First-principles data

CCSD(T)-corrected RPA+rSE//r2SCAN+rVV10 run on H2S adsorbed on amorphous SiO2 with 2.1 OSiMe3 and 2.1 OH per nm², coverage 0.69 per nm², intact (remark: not checked against measurements; one small patch, and a learned potential made the glass; the surface is metastable, as it has a lower form) finished: adsorbate binding energy Eb (more negative = stronger binding) = -0.32 eV
rev-vdW-DF2 run on SiMe2(NMe2)2 adsorbed on bare Ir(111), coverage 0.98 per nm², intact (remark: the same calculation in r2SCAN+rVV10 missed its lab check) finished: adsorbate binding energy Eb (more negative = stronger binding) = -1.63 eV
HSE06-D3//r2SCAN+rVV10 run on atomic O adsorbed on β-Si3N4(0001) with 6.0 F and 6.0 NH per nm², coverage 0.67 per nm² (remark: not checked against measurements; a bond of the surface opens) finished: adsorbate binding energy Eb (more negative = stronger binding) = -2.28 eV, adsorption energy relative to ½ O2 = 0.44 eV
ωB97M-V//r2SCAN+rVV10 run on AlMe3 adsorbed on GaN(0001), with three F for every four top Ga atoms, coverage 0.95 per nm², intact (remark: not checked against measurements; the slab has an unscreened polarization field; counts from the monomer, though the vapour can be largely dimers; at best metastable, as a reacted form is lower in r2SCAN+rVV10; a bond of the surface opens) finished: adsorbate binding energy Eb (more negative = stronger binding) = -3.40 eV
r2SCAN+rVV10 run on CH4 adsorbed at the fluorinated (-111) face of monoclinic HfO2, 18.3 F per square nanometre, coverage 0.76 per nm², intact (remark: not checked against measurements; the surface is metastable, as it has a lower form) finished: adsorbate binding energy Eb (more negative = stronger binding) = -0.19 eV
RPA@PBEsol//r2SCAN+rVV10 run on AlCl3/r-SnO2(110) (clean), coverage 0.78 per nm², intact (remark: not checked against measurements; partly dissociated, with a bond stretched by over 18%; depends on the slab's thickness; counts from the monomer, though the vapour can be largely dimers) finished: adsorbate binding energy Eb (more negative = stronger binding) = -3.06 eV
HSE06-D3//r2SCAN+rVV10 run on HfF4 on mono-Cl-terminated Si(100)-(2×1), both dimer atoms carrying one Cl each, coverage 0.85 per nm², intact (remark: not checked against measurements; at best metastable, as a reacted form is lower in r2SCAN+rVV10) finished: adsorbate binding energy Eb (more negative = stronger binding) = -0.51 eV
rev-vdW-DF2 run on Ru(EtCp)(dmpd) adsorbed on Ru(0001) precovered with 10.1 H per nm², 1.59 nm² cell, dmpd: 2,4-dimethylpentadienyl (remark: this method missed its lab check on clean surfaces; the search may have missed a lower arrangement of the layer) finished: adsorption energy ΔE_ads (exothermic negative) = -1.31 eV, adsorption energy difference from the bare surface (positive if weaker) = 0.19 eV
rev-vdW-DF2//r2SCAN+rVV10 run on MeSO3H adsorbed on amorphous Al2O3 with 7.2 OH per nm², coverage 0.90 per nm², intact (remark: not checked against measurements; one small patch, and a learned potential made the glass; the surface is metastable, as it has a lower form; at best metastable, as a reacted form is lower in r2SCAN+rVV10) finished: adsorbate binding energy Eb (more negative = stronger binding) = -1.33 eV
optB88-vdW//rev-vdW-DF2 run on AlCl3 adsorbed on Rh(211) (remark: the same calculation in rev-vdW-DF2 missed its lab check; some starts fell apart, so it may be short-lived) finished: adsorption energy ΔE_ads (exothermic negative) = -2.94 eV, energy of formation from Al(s), HCl(g) and H2(g) = -6.23 eV
ωB97M-V//r2SCAN+rVV10 run on NH3 adsorbed on AlN(0001), with NH2 on three in four of the top Al atoms and NH3 on the rest, coverage 1.00 per nm², intact (remark: not checked against measurements; the slab has an unscreened polarization field) finished: adsorbate binding energy Eb (more negative = stronger binding) = -0.24 eV
optB88-vdW//rev-vdW-DF2 run on NbBr5 on Si-terminated NbSi2(10-12) (remark: the same calculation in rev-vdW-DF2 missed its lab check; some starts fell apart, so it may be short-lived) finished: adsorption energy ΔE_ads (exothermic negative) = -2.74 eV, energy of formation from Nb(s), HBr(g) and H2(g) = -6.74 eV